Simulation summary

manganese boride (Mn<sub>2</sub>B<sub>3</sub>) [Cmcm], in the ferromagnetic phase; GGA-PBEsol; calculated band gap: 0.0 eV
Rb<sub>2</sub>Na<sub>2</sub>Pb<sub>4</sub>SbAs<sub>3</sub> [Cm], +1% isotropic strain within the (001) plane; HSE; longest Pb bond length in the first coordination shell: 2.985 Å; (001) out-of-plane strain: -0.544 %